First-principles data

- RuGaCl6 (R-3), -1.5% biaxial strain in the (0001) plane: hybrid DFT (HSE06) lattice constant a 5.932 Å, lattice constant c 16.21 Å, density 3.867 g/cm³, mean distance to the nearest neighbour 2.366 Å, shortest distance from Ga to its first shell of neighbours 2.388 Å, longest distance from Ga to its first shell of neighbours 2.388 Å
- Ti-Ru-Ni compound TiRu2Ni (P4/mmm, No. 123): DFT (r2SCAN) elastic Debye temperature 465.5 K